formula & symmetry & functional & density of states within about 0.2 eV of the Fermi level [states/eV per atom] & mean Fermi velocity [10⁵ m/s] \\
\hline
orthorhombic NbTaCN & Pmm2 & HSE12 & 0.392 & 4.808 \\